Within HSE12s, the (010) surface of ordered In0.2Ga0.8As (space group Cm) (d_slab = 8.1 Å) is found to have a theoretical band gap of 1.7 eV. Measurements on In0.2Ga0.8As (alloy, F-43m) find a band gap of 1.13 eV (film, 300 K, direct; epitaxial single crystal on (100) GaAs, n = 1e17-1e18 cm-3, electroreflectance).

Ag2In3Sn2 (space group C2/m) was studied in HSE06, where its theoretical band gap equals 0.0 eV.

scheelite-type GdVO4 was studied in HSE06, where its theoretical band gap equals 4.4 eV.

Within HSE06, the (101) surface of intermetallic Nb5Cr4Fe (space group P4/mmm) (d_slab = 12.0 Å) is found to have a theoretical band gap of 0.0 eV.